According to r2SCAN+rVV10, the (121) facet of LiPaO3 (space group No. 71) has a surface energy γ of 0.81 J m⁻². At the PBEsol level, LaIrGe2 (space group No. 71) shows a ρ of 9.89 g cm⁻³ and a density of states at the Fermi energy of 0.47 per eV per atom. According to r2SCAN+rVV10, AcPd2Pb (space group No. 51) has a net spin moment of 0.00 Bohr magnetons per atom. At the r2SCAN level, Tl2CaO4 (space group No. 227) shows a ρ of 7.77 g cm⁻³, an energy relative to competing phases of 21 meV per atom and an E_coh of 3.99 eV per atom.